DFT results

hexagonal GaN (P63mc), cleavage along a (10-10) plane decorated with Cu interstitials, wurtzite-type, 1 Cu per 4 planar primitive cells (1.51 at./nm²), electrically neutral cell, fracture through the 1.84 Å gap between atomic planes, Ga and N in the outermost layer of each face
functional: PBEsol on rescaled r2SCAN geometries
remark: not checked against measurements; may be of another magnetic state
segregation energy per Cu atom from the bulk to the relaxed fracture surface (negative for an embrittler): -3.54 eV
relaxed (W_sep − W_sep,pure)/W_sep,pure: -24.1 %
relaxed cleavage energy (sum over both faces): 2.69 J/m²